Simulation summary

Formula, System, Theory, Remark, Core-level Ti 2p3/2 binding-energy shift (relative to the substrate's own line) [eV]
hydroxyl-covered anatase TiO2(001) with a terminal OH density of 4.7 × 10¹⁴ cm⁻², "Ti atom (in Br2Ti; bonded to 2 Br, and to 2 O of the surface) of the adsorbed product of the step O-H* + O-TiBr3* → (O)2TiBr2* + HBr (earlier: TiBr4 binds at O-H and loses Br as HBr), adsorbed at an areal density of 0.78/nm²", HSE06 ΔSCF on r2SCAN+rVV10 geometries, "its lab check passed, but had no case like this; the real surface's full reconstruction is left out; the product may have lower forms; less sure for a transition metal in a compound", -0.86